Simulation summary

amorphous InGaZnO4 (a-InGaZnO4), Zn atom (bonded to 6 O at 2.02 to 2.36 Å), non-defective cell, melt-quench realization 5
functional: LAK on r2SCAN geometries
remark: such values missed their lab check; a learned potential made the glass
nuclear quadrupole coupling constant C_Q of ⁶⁷Zn: 16.5 MHz

amorphous In-Ga-Zn oxide (In:Ga:Zn = 2:1:2), Zn atom (bonded to 4 O; 3.87 Å from the defect) at an O vacancy holding one H (charge -1; as H on metal; the missing O was bonded to 2 Ga and 1 Zn; nearest metals Zn at 1.7 Å, Ga at 1.8 Å, Ga at 2.6 Å, Zn at 2.9 Å and In at 3.2 Å)
functional: HSE06 on r2SCAN geometries
remark: such values missed their lab check; a learned potential made the glass; it may ionize in a larger cell; metals trap two of the electrons, and in HSE06 such forms are almost never as stable as charge +1; includes a lasting rearrangement of the glass
nuclear quadrupole coupling constant C_Q of ⁶⁷Zn: 15.4 MHz